First-principles data

| crystal | symmetry | method | remark | mixing enthalpy with respect to C2/m Pd2ZnSi2 and C2/m Ag2ZnSi2 [meV atom⁻¹] |
|---|---|---|---|---|
| AgPdZnSi2 | C2 | rev-vdW-DF2 | doubtful: it includes the strain energy of another functional's geometry | 8.944 |